crystal; system; theory; ²⁷Al quadrupolar coupling constant [MHz]; electric field gradient asymmetry parameter; spin density integrated over the atom's Voronoi cell [electrons]; spin-up minus spin-down s occupation in the atom's PAW sphere [electrons]; spin-up minus spin-down p occupation in the atom's PAW sphere [electrons]; atomic d spin population ρd (PAW sphere) [electrons]
corundum (Al2O3); nearest-neighbor La_{Al}–Hf_{Al} pair, charge +2, spin 1/2, about C1 symmetry, nucleus: Al with 6 O at 1.77 to 2.23 Å, 2.23 Å from the atom with the most spin; HSE06 hybrid DFT; -8.24; 0.77; -0.006; -0.002; -0.004; -0.001